First-principles data

| compound | system | method | remark | log10 of the equilibrium fractional coverage by the intact molecule, ignoring reactions (400 °C) |
|---|---|---|---|---|
| amorphous SiO2 with 4.1 OH per nm² | MoO2Cl2 adsorbed on a full inhibitor layer of pyridine (bound by pyridine → pyridine*; 2.1 per nm²), 1.45 nm² cell, gas at 10 Pa | transition-state theory on ωB97M-V//r2SCAN+rVV10 | not checked against measurements; one patch of a glass that a learned potential made; the slab has a lower form; with estimated vibrations | -5.6 |